DFT results

ordered Hf0.5Zr0.5Mn2 [No. 216] by AM05 → net magnetic moment 0.45 μB/atom
TiVI6 [P-31m], on the lattice of ZrVI6 by rVV10 → net magnetic moment 0.37 μB/atom
CsNdS2 [P63/mmc], +1.5% biaxial strain in the (0001) plane by r2SCAN meta-GGA → net magnetic moment 0.75 μB/atom
CoFeMoSi [No. 216] by r2SCAN meta-GGA → net magnetic moment 0.71 μB/atom